DFT results

HSE06@PBE run on ZnPtF₆ (R3̄, rhombohedral), ε_[112̄0] = +1%, uniaxial finished: calculated band gap = 4.32 eV